Calculated properties

Compound & Symmetry & Case & Theory & Remark & Result \\
\hline
RhCl(CO)(ads) → RhCl(ads) + CO(ads) on Rh(100) & - & - & harmonic transition-state theory on rev-vdW-DF2 & this method missed its lab check on barriers & log10(k$_{1}$/s⁻¹), forward step, T = 200 °C 8.7; log10(k$_{1}$/s⁻¹), forward step, T = 300 °C 9.5; log10(k$_{1}$/s⁻¹), forward step, T = 400 °C 10.0; log10 of the reverse rate coefficient in s⁻¹ per surface site at 300 °C, for unit coverages of the reacting species 10.0 \\
ruthenium metal & P6$_{3}$/mmc, No. 194 & Si-O pair (Si on Ru's site and interstitial O), 2.94 Å pair in a 96-site cell, 3 host atoms common to both first shells, O–Ru coordination number 4 & DFT-r2SCAN & - & change in total relaxation volume on association of the two defects 0.2 Å³; maximum host-atom displacement 0.42 angstrom; Bader charge on Si 0.34 e; minimum Si-Ru distance 2.57 angstrom; offset Δr(Si) from the lattice site 0.11 angstrom; Bader charge on O -0.95 e \\
hydrogenation of hfac* by N$_{2}$H$_{4}$* to hfacH* and NH$_{2}$NH* on Ir(100) & - & Hhfac: hexafluoroacetylacetone (enol), hfac: hexafluoroacetylacetonate & harmonic transition-state theory on RPBE//rev-vdW-DF2 & - & common logarithm of the rate constant of the forward reaction in s⁻¹ per site, at 200 °C and unit coverages 7.4; common logarithm of the rate constant of the forward reaction in s⁻¹ per site, at 300 °C and unit coverages 8.2; common logarithm of the rate constant of the forward reaction in s⁻¹ per site, at 400 °C and unit coverages 8.9; log10 of the reverse rate coefficient in s⁻¹ per surface site at 300 °C, for unit coverages of the reacting species 8.1 \\
Cu_Si in TiSi(210) (Si/Ti-terminated, site depth 3.4 Å) & - & unit-cell axes b < c < a & BEEF-vdW on rescaled rev-vdW-DF2 geometries & the same calculation in rev-vdW-DF2 missed its lab check on pure metals & substitutional energy of Cu at the Si site (μ_Cu and μ_Si from the pure solids) 1.46 eV; ΔE$_{seg}$ (this site minus the equivalent site at 5.0 Å depth) 0.05 eV \\
gallium(III) nitride & - & point defect $\mathrm{Os_{Ga}}$, charge 0, spin 1/2, about Cs symmetry, nucleus: Ga with 4 N at 1.95 to 1.96 Å, 3.19 Å from the atom with the most spin, mean of 2 alike & r²SCAN on HSE06 geometries & the isotropic part lacks core polarization; in a test radical the isotropic part was over 25% off the all-electron value & isotropic hyperfine parameter a(⁶⁹Ga) 8.26 MHz; anisotropic part (A∥ − a$_{iso}$)/2 of the ⁶⁹Ga hyperfine interaction -0.40 MHz \\
the reaction SiH3N(CH3)2* → SiH2N(CH3)2* + H* on Si-terminated TaSi2(10-12) precovered with 7.9 CH3O per nm² & - & 1.53 nm² cell & r²SCAN+rVV10//rev-vdW-DF2 & the same calculation in rev-vdW-DF2 missed its lab check on clean surfaces' barriers; the surface itself rearranges; the layer rearranges into a lower form than its reference; an adsorbed state may be short-lived; it may split as it lands; the layer has a lower arrangement that the search missed; counts from the reactant's rearranged layer; the top may be too high, as its layer is in a higher form than the reactant's; the search may have missed a lower arrangement of the layer; may include a further rebuilding of the surface & reaction barrier measured from the adsorbed reactant 0.73 eV \\
tantalum metal & Im-3m, No. 229 & migration of the sulfur interstitial, S in 8-fold Ta coordination at the rate-determining saddle point for three-dimensional diffusion & DFT-r2SCAN & rough, from a coarse k-mesh & relaxation volume 19.9 Å³ \\
W & Pm-3n & Si on W's site, the lowest of the inequivalent sites & DFT-r2SCAN & - & Bader charge on Si -0.62 e; atomic magnetic moment of silicon 0 μ_B; relaxation volume -4.6 Å³; minimum Si-W distance 2.79 angstrom \\
4H-SiC & P63mc & Mg on Si's site next to Sc on Si's site, 4H polytype, charge +1, spin 2, on the hexagonal site of Si and the quasi-cubic site of Si, about Cs symmetry, nucleus: C with 4 Si at 1.87 to 1.90 Å, 2.8 Å from the atom with the most spin, mean of 2 alike & r²SCAN on HSE06 geometries & the ground state is unsure; in a test radical the isotropic part was over 25% off the all-electron value & isotropic ¹³C hyperfine coupling constant 5.13 MHz; dipolar part of the ¹³C hyperfine interaction, (A∥ − A$_{iso}$)/2 1.85 MHz \\
exchange reaction Ta(CH$_{3}$)$_{3}$Cl$_{2}$(g) + GeH$_{4}$(g) → TaH(CH$_{3}$)$_{3}$Cl(g) + GeH$_{3}$Cl(g) & - & - & ωB97M-V//ωB97X-D3(BJ) & - & Eckart-barrier tunneling enhancement factor at the highest saddle point at 100 °C 1; Eckart-barrier tunneling enhancement factor at the highest saddle point at 200 °C 1; Eckart-barrier tunneling enhancement factor at the highest saddle point at 300 °C 1; Eckart-barrier tunneling enhancement factor at the highest saddle point at 400 °C 1 \\
galena (lead sulphide) & - & point defect $\mathrm{Cr_{Pb}}$ & r²SCAN+rVV10 & - & closest chromium–sulfur distance, charge state +1 2.49 angstrom; Δr(Cr) from the lattice site, q = +1 0.01 angstrom; closest chromium–sulfur distance, charge state 0 2.54 angstrom; Δr(Cr) from the lattice site, q = 0 0.00 angstrom \\
amorphous oxide of Ga and Zn in the atomic ratio 1:5 & - & Zn atom (with a share of the trapped electrons; neighbours O at 1.97, 2.00 and 2.00 Å; nearest metal Zn at 2.35 Å; 4.81 Å from the defect) at interstitial H (charge -1; as a hydroxyl; nearest metals Zn at 2.4 Å, Zn at 2.5 Å, Zn at 2.6 Å, Zn at 2.6 Å and Zn at 2.8 Å) & DFT-r2SCAN & not checked against measurements; a learned potential made the glass; it may ionize in a larger cell; metals trap two of the electrons, and in HSE06 such forms are almost never as stable as charge +1; includes a lasting rearrangement of the glass; without the cell's charged background, about 0.2 eV higher per unit of positive charge; with the core hole its sign may differ & initial-state Zn 1s core-level shift (CLS) from the mean Zn binding energy in the defect-free film 0.48 eV; defect-induced initial-state shift in the Zn 1s binding energy of the same atom 0.90 eV \\
gas-phase dissociation Te(NH2)(OtBu) → Te(OtBu) + NH2 & - & - & r²SCAN-D4//ωB97X-D3(BJ) & not checked against measurements & bond strength (BDE, 0 K) 2.24 eV \\
Si3Ge (P-4m2) with N on 0.521% of the Si sites (1.9×10²⁰ cm⁻³) & - & ordered alloy, periodic array of neutral dopants, site beside 4 Si, at the undoped r2SCAN lattice, site symmetry m, no spin-orbit coupling & TASK on r²SCAN geometries & not checked against measurements; one dopant per cell can't show mixed charge states & host-band free-carrier density normalised to the dopant density 0.00 \\
aqueous SiF3-BH3⁻ & - & before any attack on the bond shown by the dash & B3LYP-D4/C-PCM & continuum solvation is poor at so high a charge & r(Si–B_leaving) 1.953 angstrom \\
reaction Ni(iPr-amd)2* → Ni(iPr-amd)* + iPr-amd* on Al/Ni-terminated NiAl(110) precovered with 21.9 Ni per nm² & - & 1.64 nm² cell, iPr-amd: N,N'-diisopropylacetamidinate & rev-vdW-DF2 & this method missed its lab check on clean surfaces' barriers; the barrier may be far too high, as the path may not begin at the reactant's lowest pose; the surface itself rearranges; the program warned about an electronic state; the clean surface was searched harder than the layer; it binds differently on the clean surface & difference in gas-referenced transition-state energy between the covered and clean surfaces (covered − clean) -2.03 eV \\
the aqueous cleavage of the Si-O bond of Si(OSiH3)(OH)2-OH (a cluster model of SiO2) by acid hydrolysis with H3O⁺ & - & 3 further explicit waters, etchant at 1 mol/L, associative path & ωB97M-V/SMD//B3LYP-D4 & this method missed its lab check; the change with temperature is unreliable; probably too high, as the hydronium must stay beside the bond & free energy of activation ΔG$_{act}$ (80 °C, max. rise from reactants or any prior minimum) 82.9 kJ mol⁻¹; log10 of the pseudo-first-order Eyring rate constant per bond in s⁻¹ at 80 °C and 1 mol/L etchant 0.6; free energy of activation ΔG$_{act}$ (160 °C, max. rise from reactants or any prior minimum) 99.6 kJ mol⁻¹; log10 of the pseudo-first-order Eyring rate constant per bond in s⁻¹ at 160 °C and 1 mol/L etchant 0.9 \\
glassy GeSe$_{2}$ & - & reaction Se-Se + CH3OH → Se-OCH3 + H-Se of one molecule with one Se-Se bond, at one 2.36 Å bond picked for a low transition state, with the attacked Se bonded to 1 Ge and 1 Se, and the leaving Se to 1 Se and 1 Ge at an angle of 101° to the bond & r²SCAN on r²SCAN+rVV10 geometries & barely checked against measurements; a learned potential made the glass; probably about 0.2 eV too low, to judge by coupled cluster on molecules; a higher saddle may lie on the way & relative TS energy ΔE$_{TS}$ (w.r.t. the gas-phase reactant and guest-free glass) 1.68 eV; E$_{a}$ (from the molecule's lowest state next to the bond) 1.70 eV \\
hafnium orthosilicate & I4$_{1}$/amd, No. 141 & point defect $\mathrm{Mn_{Hf}}$, charge 0, spin 3/2, about C2v symmetry, nucleus: O with 1 Si at 1.64 Å, 1 Mn at 1.91 Å and 1 Hf at 2.19 Å, 1.91 Å from the atom with the most spin, mean of 2 alike & PBEsol on HSE06 geometries & - & ¹⁷O isotropic hyperfine coupling constant -0.02 MHz; ¹⁷O anisotropic HFCC A$_{aniso}$ (A∥ = A$_{iso}$ + 2A_aniso) 3.17 MHz; C$_{Q}$(¹⁷O) 5.04 MHz; net spin within the atom's Voronoi cell -0.010 electrons \\
wurtzite-structure GaN with 8.33% of its cation sites occupied by In & - & (0001) layer under equibiaxial strain of +1%, one Ga$_{44}$In$_{4}$N$_{48}$ special quasi-random cell, domain-wall-free polarity inversion through the h-BN-like layered structure & HSE06 on r²SCAN+rVV10 geometries & not checked against measurements & polarization switching barrier 520.2 meV per formula unit \\
tantalum monocarbide & Fm-3m, No. 225 & migration of the antimony interstitial & optB86b-vdW on r²SCAN geometries & not checked against measurements & barrier to long-range 3D migration 4.32 eV; formation energy of the highest transition state for Sb migration, referenced to bulk Sb 17.27 eV; E$_{int}$ − E$_{min}$, with E$_{int}$ for the true interstitial and E$_{min}$ for the lowest-energy form, on a host site 3.37 eV; direct interstitial hopping barrier (no intermediate substitutional configuration) 1.13 eV \\
HfO$_{2}$:La (Pca2₁, 6.25% cation-site substitution, 1.56% of O sites vacant for charge balance) & - & in-plane cell vectors of the polar phase's (001) plane scaled by 0% biaxial strain, own orientation of lowest energy, one special quasi-random Hf$_{30}$La$_{2}$O$_{63}$ cell & r²SCAN+rVV10 & - & average effective coordination number of La 6.5; average length of bonds to La 2.388 angstrom; average effective coordination number of Hf 6.6; average length of bonds to Hf 2.130 angstrom; average effective coordination number of O 3.3; average length of bonds to O 2.134 angstrom \\
(10-10) surface of fluorinated wurtzite-type ZnO, 11.9 F atoms/nm² & - & ligand transfer F* + TiBr4 → Br* + TiFBr3, which hands Br to a top Zn atom (originally bonded to 4 F and 1 O), A = 1.34 nm² per surface cell & r²SCAN+rVV10 & the surface is metastable, as it has a lower form & bond distance of the new Br–Zn bond in the final state 2.42 angstrom \\
amorphous oxide of In and Zn in the atomic ratio 2:1 & - & O atom (bonded to 4 In at 2.14 to 2.22 Å), no defects, quench #8 & r²SCAN with semicore states & such values missed their lab check; a learned potential made the glass & C_Q(¹⁷O) 2.01 MHz \\
c-CeO$_{2}$(111) (fluorite, Fm-3m, free-standing slab, 5 cation layers) & - & each surface carrying 3 added NH$_{3}$ per 51 Å² & r²SCAN+rVV10 & not checked against measurements & separation of cation layers 1 and 2 (layer 1 outermost, mean of the two faces) 3.122 angstrom; separation of cation layers 2 and 3 (layer 1 outermost, mean of the two faces) 3.135 angstrom \\
zinc telluride & - & $\mathrm{V_{Zn}}$-$\mathrm{Al_{Zn}}$ pair, charge state -1, Cs symmetry & DFT-r2SCAN & - & average Al–Te bond length (4 bonds of the defect Al, 64-site supercell, single k-point) 2.646 angstrom; total spin magnetic moment 0 μ_B \\
Hf$_{0.5}$Zr$_{0.5}$O$_{2}$:Sr (Pca2₁, 3.12% cation-site substitution, 1.56% of O sites vacant for charge balance) & - & in-plane cell vectors of the polar phase's (001) plane scaled by +2% biaxial strain, own orientation of lowest energy, one special quasi-random Zr$_{16}$Hf$_{15}$SrO$_{63}$ cell & DFT-PBEsol & not checked against measurements & min(a$_{pc}$, b$_{pc}$, c$_{pc}$) 4.983 angstrom; length of the middle pseudocubic axis 5.141 angstrom; maximum pseudocubic lattice parameter 5.358 angstrom \\
the gas-phase ligand exchange PtF6 + SiH(CH3)3 → PtHF5 + SiF(CH3)3 & - & - & CCSD(T)//ωB97X-D3(BJ) & not checked against measurements; a large T1 diagnostic; a species has a lower, rearranged form; strong spin-orbit coupling is left out & enthalpy change from reactants to products at 298 K -244.3 kJ mol⁻¹ \\
intermediate in the aqueous oxidation of the Si-H bond of Si(OSiH3)(SiH3)2-H (a cluster model of silicon's native oxide) by ClO⁻ & - & 3 further explicit waters, etchant at 1 mol/L, multistep oxidation; at this point: adduct & ωB97M-V/SMD//B3LYP-D4 & - & WBI(Si–H_leaving) 0.89; IAO charge on the central Si atom 0.69 e; intrinsic atomic orbital (IAO) charge of the departing hydrogen -0.17 e \\
tantalum mononitride & P-62m, No. 189 & migration of the carbon interstitial, in its stable configuration C displaces N and occupies its site, along [001], where diffusion is fastest, CH$_{4}$ and H$_{2}$ partial pressures of 1 bar each, dilute limit assumed, compound formation neglected & PBEsol + harmonic transition-state theory on rescaled r²SCAN geometries and vibrations & not checked against measurements; the lowest interstitial has a host atom off its site, which may take a high barrier to reach; in the undisturbed crystal it would dissolve less, bind to vacancies much more strongly and perhaps move faster; one saddle of the network is mostly a move of host atoms, with an assumed prefactor; a lower path may have been missed; reaching this path from the most stable site may cost more & log10 P (permeability in atoms/m/s, T = 100 °C) -74.5; log10 P (permeability in atoms/m/s, T = 400 °C) -29.2; log10 P (permeability in atoms/m/s, T = 800 °C) -7.9 \\
wurtzite Zn0.67Mg0.33O with La on 4.17% of the cation sites and compensating vacancies on 2.08% of the cation sites & - & stress-free, one quasi-random Zn29Mg16La2O48 cell, uniform polarization reversal through the layered hexagonal structure & r²SCAN+rVV10 & - & mean anion displacement relative to the cations 1.091 angstrom; Z* of an anion averaged over its travel -2.01 e \\
Ga$_{3}$AlP$_{4}$ & P-43m, No. 215 & point defect $\mathrm{Ir_{Al}}$, atomically ordered alloy & DFT-HSE06 & spin-orbit coupling matters here, and is left out; less sure for a partly filled d or f shell; a lower state may be missing; a charge may not be stable & E(0/1+) - E$_{VBM}$ 1.02 eV; donor ionization energy (0/1+) 1.27 eV; acceptor ionization energy (1-/0) 1.07 eV; E$_{CBM}$ - E(1-/0) 1.22 eV \\